MgZn2O3 (I4/mmm), at 3 GPa | PET-MAD-S 1.6 (machine-learned potential) | volume 9.4 A^3/atom
V<sub>2</sub>W (P-3m1, trigonal) | PET-MAD-S 1.6 (machine-learned potential) | volume 14.4 A^3/atom